{"compound": "tetragonal hafnium titanium vanadium oxide Hf₂TiVO₈", "space_group": "P-42m", "system": "on the lattice of Hf2ZrTiO8", "method": "DFT-PBE", "net magnetic moment μ [μB/atom]": 0.08}
{"compound": "monoclinic manganese tin fluoride MnSnF₄", "space_group": "C2/c", "method": "PBE+U", "net magnetic moment μ [μB/atom]": 0.00}
{"compound": "CaMnBi2", "space_group": "P4/nmm", "method": "DFT-r2SCAN", "remark": "not the ground state", "net magnetic moment μ [μB/atom]": 1.09}
{"compound": "AgCrP₂Se₆", "system": "atomically thin sheet", "method": "DFT-HSE06", "net magnetic moment μ [μB/atom]": 0.30}
{"compound": "L12 Pd3Fe", "space_group": "Pm-3m", "system": "+1.2% biaxial strain in the (001) plane", "method": "DFT-PBEsol", "net magnetic moment μ [μB/atom]": 1.07, "experiment": "unstrained Pd3Fe (Cu3Au type, Pm-3m): saturation moment per atom = 1.1 μB (polycrystal, atomically ordered, extrapolated to 0 K, magnetisation)"}
{"compound": "FeCoNi2", "space_group": "Pmma", "system": "+1.6% biaxial strain in the (001) plane, other dimensions held", "method": "DFT-PBE", "net magnetic moment μ [μB/atom]": 1.38}
{"compound": "Hf3ReS4Se4", "space_group": "P3m1", "system": "at 4 GPa", "method": "SCAN", "net magnetic moment μ [μB/atom]": 0.02}
{"compound": "HfNbCrN3", "space_group": "P3m1", "system": "-1% uniaxial strain along [0001]", "method": "AM05", "net magnetic moment μ [μB/atom]": 0.36}
{"compound": "manganese(II) chloride (MnCl₂)", "system": "atomically thin sheet, on the lattice of CoCl2", "method": "revPBE", "net magnetic moment μ [μB/atom]": 1.67}
{"compound": "FeO", "space_group": "Fm-3m", "system": "+0.5% biaxial strain in the (001) plane", "method": "DFT-PBEsol", "net magnetic moment μ [μB/atom]": 2.00}
{"compound": "NiAs-type manganese arsenide", "method": "DFT-PBEsol", "net magnetic moment μ [μB/atom]": 1.23, "experiment": "saturation moment per atom = 1.7 μB (NiAs type, extrapolated to 0 K, magnetization)"}
{"compound": "tetragonal bilayer strontium ruthenate", "system": "-0.75% biaxial strain in the (100) plane", "method": "DFT-PBE", "net magnetic moment μ [μB/atom]": 0.33}
{"compound": "hexagonal NiHI", "space_group": "P6₃/mmc", "system": "on the lattice of VHI", "method": "DFT-PBE", "net magnetic moment μ [μB/atom]": 0.00}
{"compound": "CoInFeO4", "space_group": "Imma", "method": "PBE+U", "net magnetic moment μ [μB/atom]": 0.29}
{"compound": "monoclinic strontium iron molybdenum oxide Sr₃Fe₂MoO₉", "space_group": "C2/m", "method": "DFT-r2SCAN", "net magnetic moment μ [μB/atom]": 0.33}
{"compound": "monoclinic Ru-Fe-Ni compound Ru₂FeNi", "space_group": "C2/m", "system": "+2.4% biaxial strain in the (001) plane, other dimensions held", "method": "PW91", "net magnetic moment μ [μB/atom]": 0.62}